{"compound": "orthorhombic ordered Zr0.5Ti0.5O2", "space_group": "Cmmm", "system": "(001) in-plane biaxial strain of -0.5%", "method": "PET-OMAD-S+D3(BJ) (machine-learned potential)", "E_strain [meV/atom]": 0.663, "average of the two in-plane principal stresses (tension taken as positive) [GPa]": -1.862}
{"compound": "CdInAlS4", "system": "nanosheet", "method": "GGA-PBE", "remark": "doubtful", "EA [eV]": 4.32}